DFT results

crystal  symmetry  theory  enthalpy of formation [eV per atom]  experimental value
YLiTe₂  R3̄m  hybrid DFT (HSE06)  -1.52  -
Zn(CN)2  P-43m  DFT (r2SCAN)  0.17  Zn(CN)2 (phase not stated): formation enthalpy 22.9 kcal/mol (single crystal, 298.15 K)
CrLiH₂  C2/m  DFT (r2SCAN)  -0.14  -
VInCl₂F₂  P4/mmm  r²SCAN+U  -2.06  -
TcVF₇  P4/m  r²SCAN+U  -2.69  -
TiSiO₄ (titanium orthosilicate)  F4̄3m  hybrid DFT (HSE06)  -3.04  -
BeFeMgH₆  P4/n  DFT (r2SCAN)  -0.10  -
NO₂ (nitrogen(IV) oxide)  R3m  r²SCAN+D4  -0.10  -